Computed values

Crystal	Symmetry	Case	lab value	Method	Remark	Work function [eV]
B20 NiSi	P213	(001) surface, 9.0 Å film	NiSi (Pnma): work function 4.84 eV	GGA-PBE	-	4.72
CuAl4	Immm	(001) surface, 14.0 Å film	-	RPBE+D3	-	3.88
(001) ReSTe surface	F4̄3m	film thickness 15.3 Å	-	DFT-LDA	-	4.99
RuAl₂	-	slab model of the (101̄0) surface, approx. thickness: 15 Å, orientation: {211} (parent cubic basis), substitution: Mg for outermost Al	-	GGA-PBEsol	-	3.68
MoC	-	(10-10) film, about 8 Å thick	-	RPBE	-	4.36
HfSeTe	P3m1	2D form, 3 layers thick	-	MS2	doubtful	4.97
PbSi₄C₄Sn	R3m	2D form, thickness 1 layer	-	GGA-PBE	doubtful	4.72
(110) InLiO surface	P4/mmm	film thickness 4.1 Å	-	DFT-LDA	-	4.06
(110) MgZrRuIn surface	P4mm	film thickness 11.6 Å	-	optB88-vdW	-	3.82
(001) TiN surface	-	film thickness 4.2 Å	TiN (Fm-3m): work function 4.6 eV	DFT-LDA	-	2.99
NbCo2Al	P4/mmm	(110) surface, 7.9 Å film	-	GGA-PBE	-	4.44
Mo	-	(110) film, about 9 Å thick	-	GGA-PBEsol	-	4.71